revTPSS run on vanadium aluminum carbide V₃Al₂C (P4₁32, no. 213), substitutional Cd on the Al site (Cd_Al), sublattice concentration 1/8 (remark: doubtful: it includes the strain energy of another functional's geometry) finished: substitution energy = 1.25 eV
hybrid DFT (HSE06) run on titanium rhodium carbide Ti₂RhC (R3̄m, no. 166), substitutional N on the C site (NC), sublattice concentration 1/7 finished: substitution energy = -1.95 eV
r2SCAN+SOC run on intermetallic Na₁₀SrSn₁₂ (I4̄3m, no. 217), substitutional In on the Sn site (InSn), sublattice concentration 1/24 (remark: doubtful: it includes the strain energy of another functional's geometry) finished: substitution energy = 0.72 eV
DFT (r2SCAN) run on Pb4SeTe3 (Pm), Sb substituting for Pb (site 3 of 4), 1 in 16 finished: substitution energy = 1.70 eV
hybrid DFT (HSE06) run on ZrAg5 (P4/mmm), Cd substituting for Ag (site 3 of 3), 1 in 20 finished: substitution energy = -0.24 eV
AM05 run on strontium niobium oxide Sr₂NbO₄ (I4/mmm, no. 139), substitutional In on the Nb site (InNb), sublattice concentration 1/5 (remark: doubtful: it includes the strain energy of another functional's geometry) finished: substitution energy = 2.28 eV
HSE06+D3(BJ) run on NbW2MoS8 (Imm2), Sb substituting for W, 1 in 4 (remark: doubtful: it includes the strain energy of another functional's geometry) finished: substitution energy = 5.51 eV
DFT (r2SCAN) run on intermetallic NbW₆Mo (P4/mmm, no. 123), substitutional Sc on the Nb site (ScNb), sublattice concentration 1/4 finished: substitution energy = 0.78 eV
hybrid DFT (HSE06) run on LaVOSe₂ (C2/m, no. 12), substitutional Sn on the vanadium site (Sn_V) (12-fold site), sublattice concentration 1/6 finished: substitution energy = 3.21 eV
hybrid DFT (HSE06) run on intermetallic Hf₂Zr₇ (P6̄2m, no. 189), substitutional Ta on the Zr site (TaZr) (11-fold site), sublattice concentration 1/21 (remark: doubtful: it includes the strain energy of another functional's geometry) finished: substitution energy = 0.59 eV
WC run on intermetallic VCuAl (P4/nmm, no. 129), substitutional W on the vanadium site (W_V), sublattice concentration 1/8 (remark: doubtful: it includes the strain energy of another functional's geometry) finished: substitution energy = 0.30 eV
hybrid DFT (HSE06) run on fergusonite lanthanum niobate, substitutional Lu on the Nb site (LuNb), sublattice concentration 1/4 finished: substitution energy = 4.07 eV